DFT results

| Compound | Symmetry | Case | Functional | Remark | Result |
|---|---|---|---|---|---|
| SrCaRu2O6 | I-42m | - | DFT (LDA) | - | magnetic moment 0.24 μB per atom |
| TiSi | - | (100) film, about 7 Å thick | r2SCAN+rVV10 | - | E_vac − E_F 3.98 eV |
| Ge3Si4 | Cm | neutral Si vacancy (site 5 of 8), 42-atom cell, Si-rich | DFT (LDA) | - | E_form 3.26 eV |
| In2B2N2AsP | Pm | - | PET-OMat-S (machine-learned potential) | - | energy relative to the composition-weighted average of InBNP and InBNAs in their P3m1 forms 0.023 meV atom⁻¹ |
| Pb2TeSe | P4/mmm | - | DFT (LDA) | doubtful: it includes the strain energy of another functional's geometry | energy relative to the composition-weighted average of PbSe and PbTe in their Fm-3m forms 33.33 meV atom⁻¹ |
| TiNb2N3 | Cmcm | - | DFT-PBEsol | - | atomic volume 10.1 Å^3/atom |
| monoclinic hafnium oxide | - | O_i⁰, calculated in a cell of 24 atoms | DFT-PBEsol | - | maximum atomic displacement in the host lattice 0.690 Å |
| (010)-oriented ScGaN2 surface | Pmmn | film 6.7 angstroms in thickness | revTPSS | - | conduction band minimum below the vacuum level 2.48 eV |
| CdSnSi2O6 | C2/c | - | HSE06@PBE | - | computed maximum gap around the Fermi energy 4.131 eV; computed electronic gap between occupied and empty levels 4.131 eV |
| Ge2N2O | Cmc21 | (010) surface, 11.6 Å film | PBE0@PBE | - | computed lowest direct bandgap 3.785 eV |
| Ga3AlN4 | Cm | v_Ga⁰ (site 3 of 6), relative to the pure elements, supercell of 32 atoms | DFT-PBE | - | E_form 6.89 eV |
| Si3GeSn2 | P3m1 | Bi_Sn (site 1 of 2), 25% Bi-doped | revTPSS | - | D(E) averaged from about 0.4 eV below to about 0.4 eV above E_F 0.251 states/eV per atom |